First-principles data

| compound | symmetry | method | result |
|---|---|---|---|
| SrLa5F17 | Cm | r²SCAN | number of electrons in occupied 5d states per La atom 0.9; La 5d-band center vs. VBM (occupied states) -2.10 eV; number of electrons in occupied 4f states per La atom 0.2; La 4f-band center vs. VBM (occupied states) -1.31 eV; number of electrons in occupied 2p states per F atom 5.5; F 2p-band center vs. VBM (occupied states) -1.25 eV |
| MgMo2Si2 | P4/mbm, #127 | r²SCAN | d_NN(Si–Si) 2.40 Å; first-neighbor distance r(Mo–Si) 2.53 Å; first-neighbor distance r(Mg–Si) 2.60 Å |
| SrPdGa11 | C2/m | r²SCAN | unscreened plasma frequency 5.60 eV; rms Fermi velocity ⟨v_F²⟩^(1/2) 8.56 ×10⁵ m/s; ρ_0 × λ 14.5 ×10⁻¹⁶ Ω m²; lowest Drude plasma frequency 4.83 eV; maximum plasma frequency 6.25 eV; figure of merit ρλ along the optimal transport axis 12.1 ×10⁻¹⁶ Ω m² |
| BBa2PPd6 | R-3m, #166 | r²SCAN | σ_abs/V for a small spherical nanoparticle in water at λ = 400–700 nm 21 μm²/μm³; σ_abs/V for a small spherical nanoparticle in water at λ = 700–1350 nm 8.0 μm²/μm³ |